## intact Si–O bond close to the SiO₂/polar-face 4H-SiC interface in model 3, 0.2 Å into the amorphous SiO2 from interface 1, the Si face, (0001), of 4H-SiC against SiO2, total charge 0, reaction: Si-O + H2O → Si-OH + H-O
RPBE results
remark: one path at one site in one model; a route with other bond changes is lower; HSE06 and r2SCAN have different tops; not checked against measurements
forward barrier: 1.77 eV
reverse barrier: 2.11 eV

## amorphous gallium zinc oxide with an atomic Ga:Zn ratio of 2:1, O atom (bonded to 2 Ga and 1 Zn; 2.73 Å from the defect) at an O vacancy holding one H (charge +1; as H on metal; the missing O was bonded to 2 Ga and 1 Zn; nearest metals Ga at 1.8 Å, Zn at 2.1 Å, Ga at 2.7 Å, Ga at 3.6 Å and Ga at 3.6 Å)
LAK on r2SCAN geometries results
remark: such values missed their lab check; a learned potential made the glass
quadrupole coupling C_Q of ¹⁷O: 5.02 MHz

## AlN, V(N)-Y(Al) associate, charge 0, spin 1/2, about Cs symmetry, nucleus: N with 4 Al at 1.87 to 1.90 Å, 3.68 Å from the atom with the most spin, mean of 2 alike
HSE results
isotropic ¹⁴N hyperfine coupling a: 16.4 MHz
axial ¹⁴N hyperfine coupling b (A∥ = a + 2b): 1.89 MHz
net spin on the atom (in its Voronoi cell): 0.043 electrons
net s spin on the atom (in its PAW sphere): 0.005 electrons
net p spin on the atom (in its PAW sphere): 0.024 electrons

## TaN (space group P6̄2m), Br bound to the Ta vacancy, most favorable of the nonequivalent Ta sites, Br surrounded by 6 N and 1 Ta, counting the cost of creating the vacancy, Br supplied by HBr with H₂ evolution, Ta chemical potential from its elemental phase
RPBE on rescaled r2SCAN geometries results
remark: not checked against measurements
solution energy (without zero-point energy): 7.47 eV
solution energy (with zero-point energy from r2SCAN): 7.49 eV

## gas-phase reaction MoOCl₃I + HI → MoOCl₂I₂ + HCl
transition-state theory with Eckart tunneling on r2SCAN-D4//ωB97X-D3(BJ) results
remark: the same calculation in ωB97M-V missed its lab check on rates
log10 of the rate constant in cm³ molecule⁻¹ s⁻¹ (100 °C, high-pressure limit): -19.9
log10 of the rate constant in cm³ molecule⁻¹ s⁻¹ (200 °C, high-pressure limit): -18.7
log10 of the rate constant in cm³ molecule⁻¹ s⁻¹ (300 °C, high-pressure limit): -17.8
log10 of the rate constant in cm³ molecule⁻¹ s⁻¹ (400 °C, high-pressure limit): -17.2

## SiF₃–NHCH₃ in aqueous solution, reactant, before attack at the bond written as a dash
B3LYP-D4/C-PCM results
Si-N distance (bond to the leaving group): 1.656 Å

## Ga dangling bond with two As and one O back-bond near the Al₂O₃/cation-terminated In₀.₅Ga₀.₅As(001) interface, 0.5 Å into the In0.5Ga0.5As from interface 2, the lower cation-terminated (001) face of In0.5Ga0.5As against Al2O3, total charge 0, reaction: among the atoms of Ga-H + H′2, a step that breaks In-H and H-H and forms Ga-H, In-O and H-H
r2SCAN+rVV10 results
remark: one path at one site in one model; the reactants have a lower arrangement; not checked against measurements
reaction energy (final less initial state): -0.48 eV

## β-Si₃N₄(101̄0) surface with 4.5 NH₂ and 4.5 NH groups per nm², surface N atom (bonded to 3 H and Si; donating an H bond to Br, donating 2 H bonds to N; level with the adsorbate-free surface's top heavy atom) beside reacted HBr (split into Br (with no bond to the surface) and H (on N)), coverage = 0.76/nm2
r2SCAN on r2SCAN+rVV10 geometries results
remark: other products may be lower
Bader charge of N (ground state): -1.60 e
Bader charge of N (with the core hole, counting its charge): -1.49 e

## the reaction H2* → 2 H* on Mo(110) precovered with 1.7 PhMe per nm², 1.75 nm² cell
RPBE//rev-vdW-DF2 results
remark: the search may have missed a lower arrangement of the layer
activation barrier from the adsorbed reactant: 0.05 eV
reverse activation barrier from the separately adsorbed products: 1.22 eV
energy of the transition state relative to the gas-phase reactant: -0.08 eV

## amorphous gallium zinc oxide with an atomic Ga:Zn ratio of 5:1, O atom (bonded to 2 Ga and 1 Zn; 3.65 Å from the defect) at an O vacancy (charge 0; the missing O was bonded to 3 Ga; nearest metals Ga at 1.2 Å, Ga at 1.7 Å, Ga at 2.6 Å, Ga at 3.1 Å and Ga at 3.1 Å)
LAK on r2SCAN geometries results
remark: such values missed their lab check; a learned potential made the glass; includes a lasting rearrangement of the glass
quadrupole coupling C_Q of ¹⁷O: 4.93 MHz

## monoclinic HfO₂:S (P21/c, S on 6.25% of anion sites), Hf₃₂O₆₀S₄ supercell, zero stress
r²SCAN results
remark: not checked against measurements
calculated band gap (counting any defect levels): 3.01 eV

## hydrogen-passivated silicon (110) surface outside the reaction site, reaction C2H4(g) → C2H4* (addition to dangling bonds; one C atom bonds to each site) at two top atoms that face each other across a trough (bare Si and bare Si), 1.25 nm² supercell
r2SCAN+rVV10 results
remark: the saddle may be that of another motion
zero-point correction to the activation barrier (from the adsorbed state): -0.01 eV
zero-point correction to the transition-state energy (relative to the separated reactants): -0.01 eV

## molybdenite (MoS₂) (space group P6₃/mmc), Nb(Mo)-F(S) associate, 2H polytype, at the measured lattice, charge 0, atom: Nb with 1 F at 2.22 Å and 5 S at 2.42 to 2.43 Å, part of the defect
r²SCAN results
Bader charge of Nb (ground state): 1.69 e

## gaseous BMe2(OSiMe3), name: dimethyl(trimethylsiloxy)borane
binary-encounter-Bethe (BEB) theory on G0W0 levels//ωB97X-D3(BJ) results
remark: not checked against measurements
total electron-impact ionization cross section at 100 eV: 22.0 Å²
total electron-impact ionization cross section at 200 eV: 17.3 Å²
total electron-impact ionization cross section at 500 eV: 10.0 Å²
total electron-impact ionization cross section at 1000 eV: 6.06 Å²

## monoclinic HfO2 (space group P21/c), Sc on Hf's site next to Ta on Hf's site, in its lowest form at each charge
HSE results
remark: not checked against measurements
relaxation volume (charge +1, Fermi level at the valence band top): -3.3 Å³
relaxation volume (charge +1, Fermi level at the conduction band bottom): -3.2 Å³

## bare (100)-oriented copper surface, ordered monolayer of the alcohol C18H38O (R-OH → RO* + ½ H2, R = octadecyl)
rev-vdW-DF2 results
remark: this kind of calculation missed its lab check
packing density with the lowest energy per molecule (out of 3.94, 4.51 and 5.26): 4.51 molecules/nm²

## amorphous InGaZnO₄, O atom (bonded to 1 In and 2 Ga; 2.65 Å from the defect) at an O vacancy holding one H (charge -1; as H on metal; the missing O was bonded to 1 In, 2 Ga and 1 Zn; nearest metals Ga at 1.5 Å, Zn at 1.7 Å, In at 2.4 Å, Ga at 2.5 Å and Ga at 2.9 Å)
HSE06 on r2SCAN geometries results
remark: such values missed their lab check; a learned potential made the glass; it may ionize in a larger cell; metals trap two of the electrons, and in HSE06 such forms are almost never as stable as charge +1
quadrupole coupling C_Q of ¹⁷O: 4.82 MHz

## substitutional Si on the Hf site near the interface of orthorhombic Hf₀.₅Zr₀.₅O₂(100) on amorphous SiO₂, 0.1 Å into the amorphous SiO2 from interface 1, at a site bonded to 6 O, Fermi level at the VBM of orthorhombic Hf0.5Zr0.5O2, against Si and hcp Hf
r²SCAN results
remark: one site in one model; includes a wider rearrangement of the stack; not converged with the cell's size; not checked against measurements
formation energy (charge 0): 2.88 eV
formation energy (charge -1): 7.61 eV
formation energy (charge -2): 11.37 eV

## antipolar orthorhombic Pbca Hf₀.₅Zr₀.₅O₂ with cation fractions of 9.38% gallium and 9.38% vanadium, zero stress, one Hf₁₃Zr₁₃Ga₃V₃O₆₄ special quasirandom structure (SQS)
HSE06 on r2SCAN+rVV10 geometries results
remark: not checked against measurements
highest filled level relative to the polar Pca21 phase's (aligned at the anions): 0.10 eV
lowest empty level relative to the polar Pca21 phase's (aligned at the anions): -0.03 eV

## cubic Y2O3 (space group Ia-3), Fe on Y's site, charge +1, spin 2, on the Y site with 6 O at a mean 2.28 Å, about Ci symmetry
DD-PBE0 on HSE06 geometries results
net spin on all the Fe atoms: 3.79 electrons
net spin on all the O atoms: 0.19 electrons
net spin on all the Y atoms: 0.02 electrons

## Si diffusion along the coincidence interface of Cu(111) with β-Si3N4(0001), matched at 9:1 surface cells, rotated by 0°, Si3N4 strained by -0.3% and -0.3%
RPBE results
remark: the same calculation in r2SCAN missed its lab check; an idealized interface
energy of the substitutional Si above the most stable state of Si there: 0.00 eV
energy of the pair of substitutional Si and a vacancy on Cu sites above the most stable state of Si there: 0.34 eV
energy of the Si interstitial or interstitialcy above the most stable state of Si there: 0.32 eV

## the gas-phase abstraction Pt(MeCp)(CH3)3 + Br → Pt(MeCp)(CH2)(CH3)2 + HBr
r2SCAN-D4//ωB97X-D3(BJ) results
remark: the same calculation in ωB97M-V missed its lab check on transition metals' reaction enthalpies
reaction enthalpy at 298 K: 29.7 kJ/mol

## aqueous complexation reaction [Y(H₂O)₈]³⁺ + Br⁻ = [YBr(H₂O)₇]²⁺ + H₂O
ωB97M-V/SMD//B3LYP-D4 with no outer waters results
remark: this method missed its lab check; the method's mean absolute error on like measurements is 9.3 log units
log10 of the binding constant at 25 °C: 2.3
standard Gibbs energy of reaction at 25 °C: -13.4 kJ/mol

## fifth transition state in the aqueous cleavage of the Ge-N bond of GeF3-NHGe(OH)3 (a cluster model of the oxidised surface of a nitride of Ge) by H2O2 (keeping its O-O bond), 3 further explicit waters, etchant at 1 mol/L, associative path; at this point: H transfer
ωB97M-V/SMD//B3LYP-D4 results
Ge-N Wiberg bond order (bond to the leaving group): 0.48
intrinsic atomic orbital charge on the central Ge: 1.78 e
intrinsic atomic orbital charge on the leaving N: -0.88 e

## fluorinated wurtzite-phase ZnO(101̄0) carrying 11.9 F/nm², Ga atom (in C2H6Ga; bonded to 2 C, and to F and O of the surface) of reacted GaMe3 (split into C2H6Ga (on F and O) and CH3 (on Zn)), coverage = 0.75/nm2
r2SCAN on r2SCAN+rVV10 geometries results
remark: the surface is metastable, as it has a lower form; other products may be lower
Bader charge of Ga (ground state): 1.46 e
Bader charge of Ga (with the core hole, counting its charge): 1.78 e
adsorbate's gain of Bader electrons with the core hole (which overstates the charge transfer): 0.23

## GaN(101̄0) surface with every topmost Ga capped by one NH₂ and every topmost N by one H, O atom (in O2; bonded to O) of reacted O3 (split into H2NO (with NH2 from the slab, with no bond to the surface) and O2 (on Ga)), coverage = 1.01/nm2
HSE06 ΔSCF on r2SCAN+rVV10 geometries results
remark: its lab check passed, but had no case like this; other products may be lower; less sure, as electrons probably drifted into a level that the hole pulls down
core-level O 1s binding energy (from the vacuum level of the adsorbate-free surface, calibrated to one measured line): 536.35 eV

## NiSi (space group Pnma), randomly placed Nb atoms on Ni sites, 6.2 per 100 lattice sites, or 12% of the Ni sites, atoms at rest, averaged over directions
r2SCAN + Kubo-Greenwood on PBEsol geometries results
remark: a cell changed shape, which a film might not allow; not fully relaxed
residual resistivity: 176 μΩ cm
residual resistivity per defect concentration: 28 μΩ cm per % of sites

## amorphous indium zinc oxide with an atomic In:Zn ratio of 5:1, O atom (neighbours In at 2.09 Å (which has 5 O), In at 2.19 Å (5 O), In at 2.25 Å (6 O)), quenched structure 5, no defects, broadening of 1 eV, energy axis shifted so the ZnO peak matches experiment
r2SCAN with half a core hole results
remark: not checked against measurements; a learned potential made the glass
peak cross-section of the O K-edge absorption (1st of 3 peaks): 1.10 Mb
peak cross-section of the O K-edge absorption (2nd of 3 peaks): 0.69 Mb
peak cross-section of the O K-edge absorption (3rd of 3 peaks): 0.49 Mb

## amorphous mixed oxide of indium, gallium and zinc in the atomic proportions 4:1:1, In atom (bonded to 5 O; 3.14 Å from the defect) at an O vacancy (charge +2; the missing O was bonded to 3 In; nearest metals In at 2.3 Å, In at 2.5 Å, In at 2.8 Å, In at 3.0 Å and In at 3.1 Å)
LAK on r2SCAN geometries results
remark: such values missed their lab check, which had only other elements; a learned potential made the glass
quadrupole coupling C_Q of ¹¹⁵In: 291 MHz

## gaseous ZrPh(OMe)3, name: trimethoxo(phenyl)zirconium
B2GP-PLYP-D3(BJ)//ωB97X-D3(BJ) results
remark: not checked against measurements; the ion is at best metastable
adiabatic electron affinity: -0.24 eV
anion vertical detachment energy: 0.71 eV

## bixbyite In₂O₃, F(O)-C(O) associate, charge +1, C1 symmetry, local vibrational mode: the 2nd highest of 3
r²SCAN results
remark: its lab check passed, but had no case like this; may lie within the host's longitudinal optical band
isotope shift of the harmonic wavenumber (¹³C in place of ¹²C at the defect's C): -8.0 cm-1

## monoclinic ZrO₂ (space group P2₁/c), V(O)-Al(Zr) associate, charge +2, spin 1/2, on the O site with 3 Zr at a mean 2.09 Å, about C1 symmetry, nucleus: Zr with 7 O at 2.04 to 2.30 Å, 4.35 Å from the atom with the most spin
DD-PBE0 on HSE06 geometries results
quadrupole coupling eQVzz/h of ⁹¹Zr: -25.4 MHz
net spin on the atom (in its Voronoi cell): 0.004 electrons